| Crystal | Symmetry | Case | Method | Formation energy [eV] |
|---|---|---|---|---|
| monoclinic Ga2NAs | No. 6 | neutral As antisite on the N site (site 2 of 3), 24-atom simulation cell, with respect to the elemental phases | DFT (PBEsol) | -0.43 |